Q: What does PBE give for hexagonal CaLa3Sb2Te3 in P6_3/mcm, #193?
A: The atomic volume is 30.5 Å^3/atom.

Task: estimate the r2SCAN result for rhombohedral LiFeAlH6 in R3, #146.
Answer: atomic volume 6.2 Å^3/atom

Q: What does HSEsol give for BeGaBS4 in P1?
A: The atomic volume is 21.0 Å^3/atom.

Task: estimate the r2SCAN result for BaCaBiScO6 in F-43m.
Answer: atomic volume 14.2 Å^3/atom

Q: What does r2SCAN give for KBaRuO4 in C2/m?
A: The atomic volume is 14.8 Å^3/atom.

Q: What does r2SCAN give for tetragonal Mn5Co3As2 in P4_2/mmc, #131?
A: The atomic volume is 13.3 Å^3/atom.

Q: What does r2SCAN give for tetragonal Fe2Co4BeAs in P4/mmm, #123?
A: The atomic volume is 10.8 Å^3/atom.

Q: What does r2SCAN+rVV10 give for Cs3NaBr2 in P-3m1?
A: The atomic volume is 56.8 Å^3/atom.

Task: estimate the r2SCAN result for tetragonal Li6TiO5 in I4mm, #107.
Answer: atomic volume 8.7 Å^3/atom

Task: estimate the r2SCAN+rVV10 result for trigonal Cs2NbVBr6 in P-3m1, #164.
Answer: atomic volume 32.1 Å^3/atom

Task: estimate the HSE06 result for tetragonal Rb3OCl in I4/mcm, #140.
Answer: atomic volume 31.6 Å^3/atom

Task: estimate the r2SCAN+U result for trigonal KAgFe2O4 in P-3m1, #164.
Answer: atomic volume 12.5 Å^3/atom

Task: estimate the r2SCAN result for UOsSi in Pnma.
Answer: atomic volume 18.0 Å^3/atom

Task: estimate the PBEsol result for tetragonal NpSi2 (neptunium disilicide) in I4_1/amd, #141.
Answer: atomic volume 17.6 Å^3/atom

Task: estimate the r2SCAN+rVV10 result for orthorhombic Rb2MgO2 in Ibam, #72.
Answer: atomic volume 18.6 Å^3/atom

Task: estimate the PBE result for hexagonal Ta3V2Ge3B in P6_3/mcm, #193.
Answer: atomic volume 14.3 Å^3/atom